Ga3N2Sb (space group Cm) was studied in DFT (PBEsol), where its lowest optical phonon at the zone centre (negative if imaginary) equals 53.50 cm⁻¹.